formula & symmetry & case & theory & remark & result \\
\hline
zinc-blende InP & - & B-for-In substitution & DD-RSH-CAM & - & only stable charge state 0.00 e \\
gas-phase reaction TiCl4(OMe2) → TiCl4 + Me2O & - & - & a collision-limit estimate on CCSD(T)//PBE0-D3(BJ) & not checked against measurements & upper limit of log10 k∞ (k∞ in s⁻¹) at 200 °C 12.9 \\
Mo-Mo contact between bcc (110) faces with interfacial F at 7.1 at/nm² & - & layers listed bottom to top, close-packed directions aligned & RPBE & the same calculation in r2SCAN missed its lab check; an idealized interface & W$_{sep}$ (weakest cleavage plane) 1.62 J m⁻² \\
gas-phase dissociation SnMeCl2 → SnMeCl + Cl & - & - & ωB97M-V//ωB97X-D3(BJ) & not checked against measurements & BDE(0 K) 2.51 eV \\
H in place of one Al atom in the top plane of the Al-terminated θ-CuAl2(001) surface & - & H sits at the side of the vacancy, whose formation is included & RPBE on rescaled rev-vdW-DF2 geometries & the same calculation in rev-vdW-DF2 missed its lab check on pure metals; metastable, as the impurity lies lower away from the site & substitution energy (H taken from gaseous ½ H2, Al returned to solid Al) 0.44 eV; E$_{segr}$ from a like site at 4.7 Å depth to this site (negative if exothermic) -0.97 eV \\
CH$_{3}$C(C)(CH$_{3}$)NH$_{2}$(a) → CH$_{3}$C(C)CH$_{3}$(a) + NH$_{2}$(a) on the ruthenium (0001) surface & - & - & harmonic transition-state theory on rev-vdW-DF2 & this method missed its lab check on barriers & log10(k$_{1}$/s⁻¹), forward step, T = 200 °C 4.0; log10(k$_{1}$/s⁻¹), forward step, T = 300 °C 5.6; log10(k$_{1}$/s⁻¹), forward step, T = 400 °C 6.8; log₁₀(k_−1/s⁻¹), reverse step, per site with θ = 1 for each reacting adsorbate, T = 300 °C 0.8 \\
an isolated pair of neutral F and Cd atoms & - & lowest electronic state found, head-on collision, by centre-of-mass energy & scalar-relativistic PBE0 & not checked against measurements & r$_{min}$ at 1000 eV 0.4765 Å; r$_{min}$ at 3000 eV 0.3103 Å \\
the reaction Al(EtCp)Cl2* → AlCl2* + (EtCp)* on Al/Co-terminated CoAl(110) & - & - & rev-vdW-DF2 & the program warned about an electronic state & Al-C separation at the saddle point for the dissociating bond 3.37 Å; modulus of the imaginary harmonic frequency of the transition structure on a rigid slab 35 cm^-1; net adsorbate charge at the transition state from Bader analysis -0.55 e; ΔZPE‡ (forward) -0.02 eV \\
vanadium boride (V$_{2}$B$_{3}$) & Cmcm & - & RPBE + Boltzmann transport & the same calculation in r2SCAN missed its lab check & electrical resistivity due to phonon scattering at 373 K, current along a 18.9 μΩ-cm; electrical resistivity due to phonon scattering at 373 K, current along b 23.9 μΩ-cm; electrical resistivity due to phonon scattering at 373 K, current along c 14.9 μΩ-cm; average electrical resistivity over crystal directions at 373 K, phonon scattering only 18.5 μΩ-cm \\
amorphous In-Ga-Zn-O (In:Ga:Zn = 4:2:3) & - & O atom (bonded to 3 In; 2.91 Å from the defect) at interstitial H (charge -1; as H on metal; nearest metals Zn at 1.8 Å, In at 1.9 Å, Zn at 3.0 Å, Zn at 3.1 Å and In at 3.2 Å) & LAK on r2SCAN geometries & such values missed their lab check; a learned potential made the glass; usually not the lowest form at this charge & NQCC C_Q for ¹⁷O 3.52 MHz \\
gas-phase dissociative electron attachment e⁻ + SnMe2 → SnMe + CH3⁻ & - & - & CCSD(T)//ωB97X-D3(BJ) & not checked against measurements & thermodynamic energy threshold E$_{thr}$ at 0 K 2.31 eV \\
gas-phase reaction SnH2(NMe3) → SnH2 + NMe3 & - & - & ωB97M-V//PBE0-D3(BJ) & not checked against measurements & bond-breaking enthalpy at 298 K 102.2 kJ/mol; G(products) − G(reactants) at 298 K and 1 bar 59 kJ/mol; G(products) − G(reactants) at 500 K and 1 bar 29 kJ/mol; G(products) − G(reactants) at 700 K and 1 bar 1 kJ/mol \\
hydrogen-passivated silicon (001) surface with 2×1 periodicity & - & reaction AsH3(g) + H* → AsH2* + H2(g) (exchange with a surface group; the two bonds swap partners) at a surface Ge atom next to Si, 2.36 nm² supercell & transition-state theory on HSE06-D3(BJ)//r2SCAN+rVV10 & not checked against measurements & common logarithm of the barrier-crossing frequency per free site, in s⁻¹, from the gas at 1 Torr and 400 °C -9.6; common logarithm of the barrier-crossing frequency per free site, in s⁻¹, from the gas at 1 Torr and 600 °C -6.6; common logarithm of the barrier-crossing frequency per free site, in s⁻¹, from the gas at 1 Torr and 800 °C -4.7; common logarithm of the barrier-crossing frequency per free site, in s⁻¹, from the gas at 1 Torr and 1000 °C -3.3; log10(k/s⁻¹) from the adsorbed state at 400 °C -1.9; log10(k/s⁻¹) from the adsorbed state at 600 °C 1.4 \\
Σ51 (117)[1-10] symmetric tilt grain boundary in diamond-cubic Ge & - & - & DFT-r2SCAN & not checked against measurements; may not be converged; may depend on the cell's size & work of separation 1.78 J m⁻² \\
HfCl4 adsorbed on hydroxylated monoclinic ZrO2(-111), with 2.3 terminal OH, 2.3 bridging OH and 2.3 H2O per nm² & - & coverage 0.75 per nm², intact & ωB97M-V//r2SCAN+rVV10 & not checked against measurements; a bond of the surface opens & adsorption energy (negative if bound) -3.12 eV \\
the gas-phase abstraction Ir(EtCp)(chd) + CH3 → Ir(cyclo[C(CH2CH2)CHCHCHCH])(chd) + CH4 & - & chd: 1,3-cyclohexadiene & ωB97X-D3(BJ) & - & length of the first reactant's carbon–hydrogen bond undergoing reaction 1.10 Å; MBO of the reacting C–H bond in reactant 1 0.97; Ir partial charge in the first reactant (Hirshfeld scheme) 0.15 e; q(C) at the reaction center of reactant 1 (Hirshfeld) -0.12 e \\
3-atom tungsten cluster supported on clean CoSi$_{2}$(111) with Si-Co-Si trilayer termination & - & prior to any reaction with the substrate & r2SCAN+rVV10 & this method missed its lab check; rests on an intact structure that is metastable against reacting with the surface & energy of the heaped or upright form less the flat-lying form 4.63 eV \\
gas-phase reaction Ga(OEt)3 → GaH(OEt)2 + MeCHO & - & - & PBE0-D3(BJ) & not checked against measurements & ΔH_298K for the reaction 105.7 kJ/mol; entropy of reaction at 298 K and 1 bar 189 J/(mol K) \\
previously adsorbate-free (110) face of rutile-structure TiO$_{2}$ loaded with 3.5 HBr per square nanometer & - & 1.15 nm² supercell & r2SCAN+rVV10 & sensitive to the slab's thickness & total number of ruptured back bonds in the cell 0.0 \\
the gas-phase ion-pair formation e⁻ + Ge(vinyl)2 → Ge(vinyl)⁺ + C2H3⁻ + e⁻ & - & - & ωB97M-V//ωB97X-D3(BJ) & not checked against measurements & thermodynamic energy threshold E$_{thr}$ at 0 K 9.26 eV \\
t-HfO$_{2}$ (P42/nmc) with 9.38% N on the anion sites and 4.69% compensating O vacancies (per O site) & - & Hf$_{32}$O$_{55}$N$_{6}$ supercell, zero stress & DFT (LDA) & not checked against measurements; the cell is held, and may deform if free & ε$_{∞}$ (mean) 5.53 \\
a 6-atom W cluster on bare tetragonal W2N(001), of the β-Mo2N type & - & - & DFT-PBEsol & the surface is metastable, as it has a lower form; the same calculation in r2SCAN+rVV10 missed its lab check; reactions weren't searched for, so a lower one may exist & energy of the surface-bond-breaking configuration relative to the lowest-energy intact configuration -4.21 eV \\
gas-phase reaction CHF3 → CHF2 + F & - & - & a collision-limit estimate on ωB97M-V//PBE0-D3(BJ) & not checked against measurements & upper limit of log10 k∞ (k∞ in s⁻¹) at 200 °C -40.4; upper limit of log10 k∞ (k∞ in s⁻¹) at 300 °C -30.1; upper limit of log10 k∞ (k∞ in s⁻¹) at 400 °C -23.0 \\
indium aluminum arsenide (In$_{3}$AlAs$_{4}$) & P$\bar{4}$3m & Ta-for-Al substitution, alloy with an ordered atomic arrangement & DD-RSH-CAM & - & max. stable charge state q 2 e; lowest stable charge state q 0.00 e \\